First-principles data

Within r2SCAN, Ba2PtAg [P21/m] is found to have a density of 7.27 g/cm³, an energy above competing phases of 19 meV/atom, a cohesive energy of 3.74 eV/atom and a states at Fermi level of 0.61 per eV per atom. Within RPBE energies in a Boltzmann average over cells with 0 to 3 CO, the Pt overlayer on Ir(111) at a temperature of 150 °C is found to have a CO coverage of 0.089 ML. La3C4Cl [Immm, No. 71] was studied in r2SCAN+rVV10, where its formation energy equals -0.85 eV per atom. Within TASK, IrPS [Pca2_1, No. 29] is found to have a calculated excess of the least direct gap over the band gap in TASK of 0.75 eV. Within r2SCAN+rVV10, ZrTe [P-6m2, No. 187] is found to have a formation energy of -1.07 eV per atom. 10^20.2 cm⁻³ Ga-doped germanium grown at a temperature of 600 °C was studied in our DFT code (r2SCAN) (remark: in holes, at the solubility limit), where its log10 of the doping limit per cm³ equals 20.75. Within r2SCAN, Ti4N5 [I4/m] is found to have a density of 4.74 g/cm³, a cohesive energy of 6.47 eV/atom and a states at Fermi level of 0.22 per eV per atom. Within Quantum ESPRESSO (PBE), a layer of sphalerite-structure Ga3InN4 20 micrometres thick containing 5 × 10¹⁵ dopants per cubic centimetre is found to have a breakdown voltage of 129 V, a peak field at breakdown of 0.474 MV/cm, a log10 of the tunnelling current at breakdown of -5.37 A/cm², a field at which electrons ionise 10⁴ times per cm of 0.287 MV/cm and an electrons' drift velocity at breakdown of 2.09 10⁷ cm/s. Within r2SCAN, HfPS [P4/nmm, No. 129] is found to have a density of 8.04 g/cm³, a cohesive energy of 5.53 eV/atom and a states at Fermi level of 0.268 per eV per atom. Within r2SCAN, Zr4Al3 [P6/mmm] is found to have a magnetic moment of 0.00 μB per atom. HfTiSi3As [Cmcm, No. 63] was studied in a learned potential, on a structure that the potential relaxed and DFT didn't, where its volume by a learned potential, on a structure that it relaxed and DFT didn't equals 15.97 Å³ per atom, its formation energy by a learned potential, on a structure that it relaxed and DFT didn't equals -0.591 eV per atom and its energy above rivals by a learned potential, on a structure that it relaxed and DFT didn't equals 52 meV per atom. CdSO4 [P6_222, No. 180] was studied in r2SCAN, where its calculated least direct gap equals 4.21 eV. Nd2Ni2In [Cmmm, No. 65] (face: (0 1 0)) was studied in r2SCAN, with faces that a learned potential relaxed and DFT didn't, where its formation energy of a 5 nm particle, from slabs that a learned potential relaxed and DFT didn't equals -0.234 eV per atom. Within vdW-DF3-opt2, the (111) facet of cubic Cs2AgBiCl6 (alternative termination) (remark: may be polar) is found to have a surface energy of 0.40 J/m². hexagonal 4H-SiC grown at T = 2200 °C (anion share 0.9) and doped to 10^20.5 cm⁻³ with aluminum and to 10^19.8 cm⁻³ with germanium was studied in VASP (PBEsol with hybrid band edges), where its log10 of the holes per cm³ equals 18.19, its log10 of the solubility per cm³ equals 20.34 and its supersaturation equals 0.127 eV. Within r2SCAN+rVV10, Zr3Hg2H4 [I4/mmm, No. 139] is found to have a density of 9.57 g/cm³, an energy above competing phases of 30 meV/atom, a cohesive energy of 3.67 eV/atom and a states at Fermi level of 0.37 per eV per atom. Within PBEsol, SmNiGe [P4/nmm, No. 129] is found to have a volume of 18.7 Å³ per atom. Within Golden-rule ionisation rates on PBE orbitals with energies corrected to HSE06, a 16 µm thick 2H-GaN layer with a doping concentration of 4 × 10¹⁵ cm⁻³ is found to have a holes' ionisation threshold of 4.49 eV. Within r2SCAN, the (001) surface of LaThPbAs [P4/nmm] is found to have an adsorption energy of whole H2 in r2SCAN of -0.19 eV. Within r2SCAN+rVV10, the (0001) facet of CuSbTe2 [P6_3mc, No. 186] is found to have a surface energy of 0.28 J/m². Within r2SCAN, Cu: the Cu(111) surface with 2 C and 2 O added, and 1 Cu removed, structure 09bccd is found to have an energy from the start of -2.10 eV. Within HSE06, PbGeS2 [P-1, No. 2] is found to have a calculated band gap of 1.52 eV. The (010) facet of LiGaO2 [Pmc2_1, No. 26] was studied in band alignment in G0W0 (on r2SCAN's bands), where its ionisation energy by G0W0 equals 8.14 eV and its electron affinity by G0W0 at the most stable face equals 2.06 eV. Within BEEF-vdW, on RPBE's structures, the (103) facet of ErNi2Si2 [I4/mmm, No. 139] is found to have an adsorption energy of N by BEEF-vdW of -0.93 eV. Within r2SCAN+rVV10, SrBNCl2 [R3m, No. 160] (non-spin-polarized) is found to have a density of 2.79 g/cm³ and a cohesive energy of 5.41 eV/atom. Within PBE, the (110) facet of B2 TiOs is found to have a surface energy of 2.89 J/m². Cd3O2Cl2 [P2_1/c, No. 14] was studied in r2SCAN+rVV10, where its formation energy equals -1.28 eV per atom. Within HSE06, a gate stack of 2 nm HfO2 on 1.25 nm SiO2 with isolated Zr dopants in the HfO2 is found to have a binding energy of 0.000 eV. When RuP2 (Pnnm) is measured, the density is 6.261 g/cm³ (x-ray). Within r2SCAN+rVV10, marcasite-type RuP2 [Pnnm, No. 58] is found to have a density of 6.23 g/cm³, an energy above competing phases of -78 meV/atom and a cohesive energy of 5.30 eV/atom. Within r2SCAN, Heusler ScPt2Al is found to have a magnetic moment of 0.00 μB per atom. the NC-Si-O-Si-OH surface dimer (ε = +0.5%) was studied in PBE, where its strain and crowding energy equals 0.03 eV per dimer and its ionisation energy equals 6.51 eV. Within our DFT code (PBEsol), SiO2: α-quartz with 1 C, 1 Na and 1 O added, in charge state +1, structure 17393e is found to have an energy from the start of -0.34 eV.